DFT results

Calculations on the reaction Mo(EtCp)2* + O* → Mo(EtCp)* + cyclo[C(CH2CH3)(O)CHCHCHCH]* on Mo(110) with r2SCAN+rVV10//rev-vdW-DF2 (remark: the same calculation in rev-vdW-DF2 missed its lab check; the saddle is only one stage's, and another may be higher; a lower path, on which other bonds change too, may exist; DFT didn't follow the whole path) yield an activation barrier with respect to the separately adsorbed reactants of 3.04 eV.

Calculations on the Langmuir–Hinshelwood step cyclo[C(C(C)(CH3))CHCHC(CH)CHCH](a) + O(a) → cyclo[C(C(C)(CH3))CHCHC(C)CHCH](a) + OH(a) over Ru(10-11) with optB88-vdW//rev-vdW-DF2 (remark: the same calculation in rev-vdW-DF2 missed its lab check) yield an activation barrier with respect to the separately adsorbed reactants of 1.27 eV.